A neutral silicon vacancy defect (site 7 of 7) in Si<sub>7</sub>C<sub>5</sub> (space group Pm, No. 6) (24-atom cell, C-rich) was studied in r2SCAN, where its E<sub>form</sub> equals 1.45 eV.
Neutral antisite germanium on the gallium sublattice (5-fold site) in Ba<sub>2</sub>Zn<sub>4</sub>Ga<sub>3</sub>Ge (space group C222, No. 21) (30-atom cell, from the pure elements) was studied in r2SCAN+rVV10+SOC (remark: doubtful: it includes the strain energy of another functional's geometry), where its E<sub>form</sub> equals -0.36 eV.
Within PBEsol, neutral antisite sulfur on the magnesium sublattice in MgTa<sub>2</sub>S<sub>4</sub> (space group Imm2, No. 44) (35-atom cell, from the pure elements) is found to have an E<sub>form</sub> of 1.89 eV.
A neutral Zn vacancy (site 1 of 2) in Cd2ZnTe3 (space group Pm) (24-atom cell, from the pure elements) was studied in PBEsol, where its E<sub>form</sub> equals 2.23 eV.
A neutral sulfur vacancy defect (4-fold site) in Zr<sub>5</sub>S<sub>8</sub> (space group R-3m, No. 166) (26-atom cell, Zr-rich) was studied in PET-OMat-S (machine-learned potential), where its E<sub>form</sub> equals 0.96 eV.
A neutral Co vacancy in CoNi3Cu4 (space group P4mm) (32-atom cell, from the pure elements) was studied in r2SCAN, where its E<sub>form</sub> equals 1.38 eV.
Neutral antisite tantalum on the vanadium sublattice in Ta<sub>2</sub>VRu<sub>5</sub> (space group Pbam, No. 55) (32-atom cell, from the pure elements) was studied in BEEF-vdW (remark: doubtful: it includes the strain energy of another functional's geometry), where its E<sub>form</sub> equals 0.11 eV.
Within HSE06, a neutral Sc vacancy (13-fold site) in Sc8Se (space group P-62m) (27-atom cell, Se-rich) (remark: doubtful: it includes the strain energy of another functional's geometry) is found to have an E<sub>form</sub> of 1.79 eV.
Neutral antisite aluminum on the niobium sublattice (site 1 of 2) in Al<sub>4</sub>Nb<sub>3</sub>C<sub>6</sub> (space group R-3m, No. 166) (52-atom cell, from the pure elements) was studied in r2SCAN, where its E<sub>form</sub> equals 2.22 eV.
Within mBEEF, a neutral Sn-on-S antisite (next to 1 Pt and 2 Sn) in SnPtS2Te2 (space group Pm) (24-atom cell, from the pure elements) (remark: doubtful: it includes the strain energy of another functional's geometry) is found to have an E<sub>form</sub> of 0.94 eV.
Within PBEsol, a neutral Al interstitial in YAgAl (space group P31m) (54-atom cell, from the pure elements) is found to have an E<sub>form</sub> of 1.76 eV.
A neutral gold vacancy defect in GdAu<sub>2</sub>In (space group Fm-3m, No. 225) (32-atom cell, from the pure elements) was studied in MACE-MPA-0 (machine-learned potential), where its E<sub>form</sub> equals 0.93 eV.
A neutral tellurium vacancy defect (site 4 of 5) in Mg<sub>2</sub>Zn<sub>4</sub>SeTe<sub>5</sub> (space group P3m1, No. 156) (36-atom cell, from the pure elements) was studied in vdW-DF3-opt2 (remark: doubtful: it includes the strain energy of another functional's geometry), where its E<sub>form</sub> equals 2.94 eV.
Within PBEsol, a neutral Sb vacancy in Ti5In2Sb (space group I4/mmm) (32-atom cell, from the pure elements) is found to have an E<sub>form</sub> of 4.95 eV.
Within HSE06, a neutral Ru vacancy in YRu2GeP (space group I4mm) (25-atom cell, from the pure elements) (remark: doubtful: it includes the strain energy of another functional's geometry) is found to have an E<sub>form</sub> of 2.32 eV.
Within HSE06, a neutral gallium vacancy defect (10-fold site) in CaPdGa<sub>11</sub> (space group P-1, No. 2) (26-atom cell, from the pure elements) (remark: doubtful: it includes the strain energy of another functional's geometry) is found to have an E<sub>form</sub> of -0.16 eV.
Within SevenNet-0 (machine-learned potential), a neutral platinum vacancy defect in FeRh<sub>2</sub>Pt (space group P4/mmm, No. 123) (32-atom cell, from the pure elements) is found to have an E<sub>form</sub> of 2.06 eV.
A neutral manganese vacancy defect (12-fold site) in Mn<sub>4</sub>C (space group Pm-3m, No. 221) (40-atom cell, C-rich) was studied in r2SCAN (remark: doubtful: a reported test of magnetic order or of stability may not show what is said of it), where its E<sub>form</sub> equals 1.70 eV.
Within r2SCAN, a neutral Ag-on-Cu antisite in Au4AgCu2 (space group Pbam) (28-atom cell, from the pure elements) is found to have an E<sub>form</sub> of 0.18 eV.
A neutral oxygen self-interstitial in NaCd<sub>2</sub>GaO<sub>4</sub> (space group I-42m, No. 121) (40-atom cell, from the pure elements) was studied in optPBE-vdW (remark: doubtful: it includes the strain energy of another functional's geometry), where its E<sub>form</sub> equals 1.28 eV.
Within HSE06, a neutral chlorine vacancy defect in RbMgIrCl<sub>6</sub> (space group P312, No. 149) (27-atom cell, from the pure elements) (remark: doubtful: it includes the strain energy of another functional's geometry) is found to have an E<sub>form</sub> of 2.74 eV.
Within PBEsol, a neutral oxygen vacancy defect (next to 1 Mo) in La<sub>2</sub>GeMoO<sub>8</sub> (space group I-4, No. 82) (24-atom cell, from the pure elements) is found to have an E<sub>form</sub> of 5.05 eV.
A neutral tin vacancy defect (next to 3 Au and 3 Cu) in CoAu<sub>2</sub>CuSn<sub>4</sub> (space group P3m1, No. 156) (32-atom cell, from the pure elements) was studied in r2SCAN, where its E<sub>form</sub> equals 1.28 eV.
Within PBEsol, neutral antisite hafnium on the titanium sublattice (site 1 of 2) in HfTi<sub>2</sub>SiO<sub>8</sub> (space group Cmm2, No. 35) (48-atom cell, from the pure elements) is found to have an E<sub>form</sub> of -0.93 eV.